Task: estimate the r2SCAN+rVV10 result for ordered ZrSe0.5S1.5 (space group C2/m, No. 12).
Answer: hole density of states mass 1.4 m_e, effective density of valence states at 300 K 4.3e+19 per cm³ and distance to the next valence band 0.00 eV

Q: What does r2SCAN+rVV10 give for SiS2 (space group P21/c, No. 14)?
A: The hole density of states mass is 5.4 m_e, the effective density of valence states at 300 K is 3.1e+20 per cm³ and the distance to the next valence band is 0.00 eV.